Calculated properties

We ran HSE on sulvanite-type NbCu₃Te₄ and found that its calculated minimum direct energy gap is 2.03 eV and its calculated band gap in the presence of spin-orbit coupling is 1.46 eV. We ran r2SCAN+rVV10 on the zirconium tantalum carbide ZrTaC₂ (space group I4₁/amd) and found that its V/N is 11.9 Å³/atom. When Ag₄MnIr₃S₈O₃₂ (space group P1̄) is calculated with r2SCANh, the ΔEf is -1.20 eV/atom. When ordered CdSe₀.₂S₀.₈ (space group R3m) is calculated with HSE06+D3, the ΔEf is -0.73 eV/atom. When titanium-site scandium in titanium tin oxide Ti₃SnO₈ (space group Immm) is calculated with the study of a defect (r2SCAN, against HSE06's band edges), the formation energy of the defect with the Fermi level at mid-gap, under growth conditions that favour it is 0.33 eV and the E_form (lowest-energy defect site, midgap EF, growth conditions favouring the defect) is 0.33 eV. When HgCu₂SiTe₂Se₂ (space group C2) is calculated with r2SCAN+rVV10, the calculated minimum direct energy gap is 0.23 eV and the calculated band gap in the presence of spin-orbit coupling is 0.17 eV. When Ga4GeSb2Se (space group I-42m) is calculated with r2SCAN+rVV10, the incompressibility is 58 GPa. When YNbN2 (space group P63/mmc) is calculated with r2SCANh, the net magnetization is 0.00 μB per atom. We ran r²SCAN on pyrochlore scandium pyrosilicate and found that its net magnetization is 0.00 μB per atom. When a neutral oxygen vacancy defect in bismuth cadmium vanadium oxide BiCd₂VO₆ (space group Cmc2₁) (μ_O at the O-rich limit) is calculated with r²SCAN, the formation energy is 3.93 eV. When Sc₄AsS₃ (001) (space group I4/mmm) is calculated with r²SCAN (remark: on the ScS side of (001), next to Sc), the dissociative adsorption barrier of gas-phase H₂ (r2SCAN) is 0.89 eV, the dissociation barrier of adsorbed H₂ (r2SCAN) is 1.01 eV, the transition-state (TS) energy for H₂ splitting at the r2SCAN level is 0.89 eV and the adsorption energy ΔE_ads of H₂ dissociated into neighboring fragments, calculated with r2SCAN is 0.48 eV. When magnesium antimonate (space group P4₂/mnm) is calculated with a search for surface states (r2SCAN) (remark: may differ on a face or cut of like energy), the calculated in-gap extent of unoccupied surface states below the bulk CBM is 0.28 eV, the calculated in-gap extent of occupied surface states above the bulk VBM is 0.83 eV and the calculated part of the energy gap Eg taken up by surface states is 1.11 eV.